Simulation summary

We ran HSE on polar orthorhombic HfO2 (space group Pca2_1) with 12.5% of the cations replaced by Sc and 12.5% by Ta (stress-free, one quasi-random Hf24Sc4Ta4O64 cell, single domain, axis 1 the long one and 3 along the polarization as counted from fluorite) (remark: not checked against measurements) and found that its piezoelectric constant e33 is -1.36 C/m², its piezoelectric constant e31 is -2.32 C/m², its piezoelectric constant e32 is -1.55 C/m², its piezoelectric constant e15 is -0.42 C/m² and its piezoelectric constant e24 is 0.52 C/m².

We ran r²SCAN on an O atom (bonded to 1 In, 1 Ga and 1 Zn at 1.81 to 2.04 Å) in In-Ga-Zn oxide (amorphous, 1:3:2 metal atomic ratio) (defect-free, quenched sample 1) (remark: such values missed their lab check; a learned potential made the glass) and found that its quadrupole coupling C_Q of ¹⁷O is 4.47 MHz and its field-gradient asymmetry η is 0.74.

We ran optB88-vdW//r2SCAN+rVV10 on the reaction Hf(OtBu)4 → Hf(OtBu)3* + OtBu* (Hf(OtBu)4 = tetrakis(tert-butoxo)hafnium) at a full inhibitor layer of aniline (bound by aniline → C6H6N* + ½ H2; 1.9 per nm²) on Ru (0001), bare (1.57 nm² cell) (remark: not checked against measurements) and found that its transition-state energy (relative to the separated reactants) is -0.59 eV, its activation barrier (from the adsorbed state) is 0.85 eV, its shift of the transition-state energy by the inhibitor (inhibited less uninhibited surface, each at its best site) is 1.33 eV and its reaction energy (from the separated reactants to the adsorbed products) is -0.99 eV.

We ran r2SCAN-D4//ωB97X-D3(BJ) on gaseous TaH2Cl3 (name: trichlorodihydridotantalum) (remark: not checked against measurements) and found that its vertical ionization energy is 10.25 eV, its adiabatic ionization energy (the cation is rearranged) is 8.39 eV, its vertical electron affinity is 1.37 eV, its adiabatic electron affinity is 1.66 eV and its anion vertical detachment energy is 1.97 eV.

We ran optB88-vdW//rev-vdW-DF2 on MoO(NH3)(OH)(ad) → MoO2(NH3)(ad) + H(ad) on β-Mo2N(001) (Mo/N-terminated) (remark: the same calculation in rev-vdW-DF2 missed its lab check) and found that its activation barrier from the adsorbed reactant is 0.80 eV.

We ran HSE06 (partly with r2SCAN force constants) + T-matrix and Boltzmann transport on the O vacancy in β-gallium oxide (space group C2/m, #12) (threefold (two octahedral Ga neighbors) O site, charge +2, no free-carrier scattering, 1e20 defects/cm³, 300 K, relaxation-time approximation) (remark: the same calculation in r2SCAN missed its lab check on dopants that give free carriers; the defect's scattering is probably a little low; a lower structure may have been missed; this charge state may not be the stable one) and found that its phonon frequency (below which 50% of the heat is carried) is 2.1 THz and its phonon mean free path (below which 50% of the heat is carried) is 56 nm.

When Rh(O2CH)3 → Rh(O2CH)2 + O2CH (gas phase) is calculated with PBE0-D3(BJ)//ωB97X-D3(BJ) (remark: not checked against measurements), the bond dissociation energy at 0 K is 2.84 eV.

When (cyclopentadienyl)tris(dimethylamido)hafnium adsorbed on a full inhibitor layer of hexafluoroacetylacetone (enol) (bound by Hhfac + NH2* → C5HO2F6* + NH3; 1.7 per nm²) on amorphous Si3N4, surface groups: 4.3 NH2/nm² + 4.3 NH/nm² (1.16 nm² cell) is calculated with transition-state theory on r2SCAN+rVV10 (remark: not checked against measurements; one patch of a glass that a learned potential made; the slab has a lower form; with estimated vibrations), the log10 of the rate constant of molecular desorption in s⁻¹ (150 °C) is 11.9.

When gadolinium-doped AlN, hexagonal BN-like polymorph with planarity enforced, 8.33% cation-site doping (clamped to the wurtzite phase's (0001) plane at -1% biaxial strain, one quasi-random Al44Gd4N48 cell) is calculated with GGA-PBEsol (remark: not checked against measurements), the lattice constant a is 3.144 Å and the lattice constant c is 4.607 Å.

When loss of one F atom from adsorbed AlHF2 to the surface, forming AlHF* and F*, on Al-terminated Al3Ta(110) is calculated with harmonic transition-state theory on RPBE//rev-vdW-DF2, the log10 of the forward rate constant in s⁻¹ (200 °C) is 6.1, the log10 of the forward rate constant in s⁻¹ (300 °C) is 7.3, the log10 of the forward rate constant in s⁻¹ (400 °C) is 8.2, the log10 of the backward rate constant in s⁻¹ (300 °C, per site at unit coverages) is 12.9 and the log10 of the reaction probability per collision from the gas (300 °C) is 0.0.

When the reaction Sn(acac)2* + F* + Sn(acac)2(g) → Sn(acac)3* + SnF(acac)(g) at a top Sn atom (originally bonded to 6 F) on SnF4(001) surface (1.65 nm² cell) is calculated with HSE06-D3(BJ)//r2SCAN+rVV10 (remark: not checked against measurements; a state may be metastable; crowded by its periodic images), the reaction energy of the ligand's uptake is 0.30 eV.

When a substrate-free Hf0.5Zr0.5O2 film 6 cation layers thick, cut parallel to the (110) plane of the tetragonal P42/nmc crystal (indexed on a 3.6 × 3.6 × 5.2 Å cell, Hf and Zr in alternate planes, with 1 HCl taken up on each face per 26 Å² cell) is calculated with r2SCAN+rVV10 (remark: not checked against measurements; it may have no barrier to the lower form; only metastable), the mean bond length of OH bound to 2 cations (at the surface) is 2.08 Å and the mean Bader charge of OH bound to 2 cations (at the surface) is -0.64 e.

We ran ωB97M-V//ωB97X-D3(BJ) on gas-phase dissociative attachment (e + RuH2(PF3)4 → PF3 + RuH2(PF3)3⁻) (remark: not checked against measurements) and found that its thermochemical threshold energy at 0 K is -0.34 eV.

When one Al atom on free-standing graphene with a trivacancy is calculated with HSE06+rVV10 on r2SCAN+rVV10 geometries (remark: the same calculation in r2SCAN+rVV10 missed its lab check), the binding energy (at its deepest site, against the free atom, positive if bound) is 6.56 eV, the energy relative to the free atom (at the transition state for passing through) is -6.52 eV, the energy relative to an adatom on the pristine sheet (at its deepest site) is -5.43 eV and the energy relative to an adatom on the pristine sheet (at the transition state for passing through) is -5.39 eV.

When an O atom (in C2H3O2; bonded to C, and to Y of the surface) of reacted acetic acid (split into C2H3O2 (on Y) and H (on O)) on pristine bixbyite-type Y2O3(111) (coverage 0.52 per nm²) is calculated with r2SCAN on r2SCAN+rVV10 geometries (remark: other products may be lower), the Bader charge of O (ground state) is -1.28 e, the Bader charge of O (with the core hole, counting its charge) is -0.73 e and the adsorbate's gain of Bader electrons with the core hole (which overstates the charge transfer) is 0.15.

We ran HSE06 on r2SCAN geometries on a Zn atom (bonded to 4 O; 3.65 Å from the defect) at interstitial H (charge +1; as a hydroxyl; nearest metals Zn at 2.5 Å, In at 2.7 Å, In at 2.8 Å, In at 3.2 Å and In at 3.2 Å) in In-Ga-Zn oxide (amorphous, 2:1:1 metal atomic ratio) (remark: such values missed their lab check; a learned potential made the glass; the sign means little, as η is near 1) and found that its quadrupole coupling C_Q of ⁶⁷Zn is -27.1 MHz.

When the gas-phase reaction Ga(OEt)3 → Ga(OEt)2 + OEt is calculated with PBE0-D3(BJ), the Ga-O distance to the leaving ligand in the reactant is 1.766 Å, the total Wiberg-Mayer bond order to the leaving ligand is 0.85, the relaxed force constant of the bond that breaks is 379 N/m, the Bader charge on the leaving ligand in the reactant is -0.62 e and the electronic dissociation energy to unrelaxed fragments is 372 kJ/mol.

When interstitial H in 2H-MoS2 (space group P63/mmc) (2H polytype, at the measured lattice, charge 0, Cs symmetry, local vibrational mode: the highest of 3, mainly a stretch of S-H) is calculated with r²SCAN, the harmonic wavenumber is 2088 cm-1, the harmonic wavenumber (D in place of the defect's H) is 1495 cm-1 and the harmonic wavenumber (³⁴S in place of ³²S at an S 1.40 Å from the defect's H) is 2086 cm-1.

We ran r²SCAN on a Ge atom occupying a S lattice site (GeS) in hawleyite (cadmium sulfide) and found that its distance from the Ge atom to its nearest neighbour, S (charge +4) is 2.38 Å, its displacement of the Ge atom from the lattice site (charge +4) is 2.17 Å, its distance from the Ge atom to its nearest neighbour, S (charge +2) is 2.40 Å and its displacement of the Ge atom from the lattice site (charge +2) is 1.65 Å.

We ran r2SCAN ΔSCF on r2SCAN+rVV10 geometries on a C atom (bonded to H and 2 C; one of 2 alike) of intact adsorbed Pt(MeCp)Me3 on unpassivated silicon (100) in the p(2×2) tilted-dimer structure (coverage 0.85 per nm²) (remark: not checked against measurements; partly dissociated, with a bond stretched by over 18%; at best metastable, as a reacted form is lower; less sure, as electrons probably drifted into a level that the hole pulls down) and found that its core-level C 1s binding-energy shift (relative to C bonded to H, 2 C and Pt in gaseous Pt(MeCp)Me3, 1.42, 1.43 and 2.33 Å from its heavy neighbours) is -1.05 eV and its final-state (screening) part of the C 1s shift (relative to C bonded to H, 2 C and Pt in gaseous Pt(MeCp)Me3, 1.42, 1.43 and 2.33 Å from its heavy neighbours) is -1.65 eV.

We ran r²SCAN on the S-Ti pair (SC–TiSi) in 4H-silicon carbide (4H polytype, charge 0, C3v symmetry, atom: the defect's S, with 3 Si and 1 Ti as neighbours) and found that its single-atom (Einstein) wavenumber (stiffest axis, with all other atoms held) is 412 cm-1, its single-atom (Einstein) wavenumber (middle axis, with all other atoms held) is 407 cm-1 and its single-atom (Einstein) wavenumber (softest axis, with all other atoms held) is 395 cm-1.

When an O atom (bonded to 2 Al at 1.75 to 1.83 Å and 1 Mo at 2.17 Å; bonded to the added Mo; 3.7 Å into the amorphous Al2O3 from the electrode's outer plane) at Mo on Al's site (1.9 Å into the amorphous Al2O3 from the electrode's outer plane) in a stack of amorphous Al2O3 sandwiched between Mo(110) electrodes with 6.2 additional O atoms/nm² is calculated with r2SCAN ΔSCF (remark: atoms' shifts narrowly missed their lab check; one small model of the interface; the stack has a lower, rebuilt form; includes a wider rearrangement of the stack), the core-level O 1s binding-energy shift (relative to the same atom without the defect) is -1.15 eV.

We ran GGA-PBEsol on the Se adatom on the (111) surface of Cu (copper) (space group Fm-3m, #225) (unreconstructed, with the B step (close-packed, with a triangular microfacet), on the vicinal (332) surface with terraces 11.7 Å wide, one Se per 7.6 Å of step, with Se in the terrace's middle, in an hcp hollow, bonded to 3 Cu of the terrace) (remark: not checked against measurements) and found that its energy relative to its best terrace site is 0.01 eV.

When a Ru atom occupying a Ga lattice site (RuGa) in zincblende gallium phosphide (space group F-43m, #216) (with the pure elements as reservoirs) is calculated with r2SCAN with HSE06 band edges (remark: not checked against measurements), the formation energy with Fermi level in mid gap is 1.76 eV and the most stable charge with Fermi level in mid gap is 0.00 e.

When the gas-phase dissociative ionization e⁻ + HfI(NMe2)2 → Hf(NMe2)2 + I⁺ + 2 e⁻ is calculated with r2SCAN-D4//ωB97X-D3(BJ) (remark: not checked against measurements; includes a large, rough spin-orbit shift), the thermochemical threshold energy at 0 K is 14.50 eV.

We ran ωB97M-V//ωB97X-D3(BJ) on gaseous RhCl(CO)3 (name: tricarbonylchlororhodium) and found that its Rh 4d share of the orbital emptied by vertical ionization is 82 %, its Rh 5s share of the orbital emptied by vertical ionization is 12 % and its root-mean-square radius of the orbital emptied by vertical ionization is 1.2 Å.

When the O-covered (10.2 atoms/nm²), Co/Si-terminated CoSi(100) surface with one Cl adatom added (1.17 nm² cell) is calculated with rev-vdW-DF2 (remark: this method missed its lab check on clean surfaces; the surface itself rearranges; the layer rearranges into a lower form than its reference; the layer has a lower arrangement that the search missed; may include a further rebuilding of the surface), the adsorption energy (negative if bound) is -3.76 eV and the change in adsorption energy from the clean surface (positive if weaker) is -0.31 eV.

When anatase TiO2:Ga (2 Ga replacing Ti, 1 O vacancy, 8-formula-unit cell) (lowest arrangement found, stress-free, space group C2/m) is calculated with DD-PBE0 on r2SCAN+rVV10 geometries (remark: not checked against measurements; the anatase cell is probably only metastable), the theoretical band gap is 4.37 eV.

We ran PBEsol on rescaled r2SCAN geometries on a free-standing 3 nm thick (101) film of CuAl2 (space group I4/mcm) (48 atomic layers, both faces Al-terminated and cut 0.34 Å above the next Cu layer, 300 K, current along [1-1-1]) (remark: not checked against measurements) and found that its ballistic conductance per width (Fermi level shifted by -0.2 eV) is 23.2 G₀/nm, its ballistic conductance per width (Fermi level shifted by -0.1 eV) is 23.3 G₀/nm, its ballistic conductance per width (Fermi level shifted by +0.1 eV) is 21.9 G₀/nm and its ballistic conductance per width (Fermi level shifted by +0.2 eV) is 22.9 G₀/nm.

We ran r²SCAN on the a fault with a vector of about [0.32 -0.5 0.18], which began as the Al-rich antiphase boundary on (1 0 1) with displacement vector 1/2[1 -1 0] in L12 Al3Sc (remark: it slid to another displacement vector as it relaxed) and found that its radius of the largest interstitial hole, to the nearest nucleus is 2.04 Å.

We ran r²SCAN on Hf0.5Zr0.5O2 (Pca2₁) doped with Ce at 25% of the cation sublattice (stress-free, one quasi-random Hf12Zr12Ce8O64 cell, single domain, axis 1 the long one and 3 along the polarization as counted from fluorite) (remark: not checked against measurements) and found that its elastic constant C11 is 313 GPa, its elastic constant C22 is 382 GPa, its elastic constant C33 is 380 GPa, its elastic constant C23 is 143 GPa, its elastic constant C13 is 114 GPa and its elastic constant C12 is 135 GPa.

When the gas-phase dissociative electron attachment e⁻ + WO2Me → W(O)Me + O⁻ is calculated with CCSD(T)//ωB97X-D3(BJ) (remark: not checked against measurements; some of this molecule's thresholds have a large triples correction), the thermochemical threshold energy at 0 K is 6.06 eV.